First-principles data

amorphous InGaZnO4 of low density (4.75 g/cm³), O atom (neighbours Ga at 1.87 Å (which has 4 O), In at 2.14 Å (5 O), In at 2.20 Å (4 O); 3.39 Å from the defect) at an O vacancy holding one H (charge 0; as H on metal; the missing O was bonded to 1 In, 1 Ga and 1 Zn; nearest metals Zn at 1.7 Å, Ga at 1.9 Å, In at 2.8 Å, Ga at 3.2 Å and Zn at 3.7 Å); LAK on r2SCAN geometries (remark: not checked against measurements; a learned potential made the glass; it may ionize in a larger cell; this form is never the stable one in HSE06); ¹⁷O a<sub>iso</sub>: -86.0 MHz; smallest-magnitude principal component of the oxygen-17 hyperfine interaction: -79.0 MHz; principal value of A(¹⁷O) with the second-largest magnitude: -80.0 MHz; principal ¹⁷O hyperfine coupling constant of largest magnitude: -99.0 MHz